Calculated properties

According to r2SCAN+U, the neutral point defect V$_\text{O}$ in rhombohedral La$_2$NiMnO$_6$ in R$\bar{3}$ (in the oxygen-rich limit) has a formation energy of 4.32 eV. At the r2SCAN+rVV10 level, the neutral point defect V$_\text{N}$ in Ca$_2$CdN$_2$ in I4/mmm (in the nitrogen-rich limit) shows a formation energy of 0.63 eV. According to r2SCAN+rVV10, a neutral Cl vacancy in KTl2InCl4 in I4/mmm (Cl-rich) has a formation energy of 3.59 eV. At the r2SCAN+U level, a neutral O vacancy in wurtzite CoO in P63mc (O-rich) shows a formation energy of 4.48 eV. At the r2SCAN level, a neutral Ag vacancy in KAgO in I4/mmm (Ag-rich) shows a formation energy of 1.59 eV. According to r2SCAN, a neutral Zn vacancy in K2ZnO2 in Ibam (Zn-rich) has a formation energy of 4.33 eV. According to r2SCAN, a neutral Cd vacancy in Ca2CdAs2 in Cmc21 (Cd-rich) has a formation energy of 2.23 eV. According to r2SCAN, the neutral point defect V$_\text{Si}$ in LiSiBO$_4$ in C222$_1$ (in the silicon-rich limit) has a formation energy of 12.99 eV. At the r2SCAN+rVV10 level, the neutral point defect V$_\text{S}$ in PtZrS$_4$ in P$\bar{3}$m1 (in the sulfur-rich limit) shows a formation energy of 2.33 eV. At the PBEsol level, a neutral O vacancy in Sr2AlNbO6 in Fm-3m (O-rich) shows a formation energy of 6.46 eV. According to r2SCAN, the neutral point defect V$_\text{O}$ in NaBiNi$_2$O$_6$ in P312 (in the oxygen-rich limit) has a formation energy of 1.71 eV. At the r2SCAN+U level, the neutral point defect V$_\text{O}$ in Sr$_8$Mn$_8$O$_{21}$ in P2/m (in the oxygen-rich limit) shows a formation energy of 1.38 eV.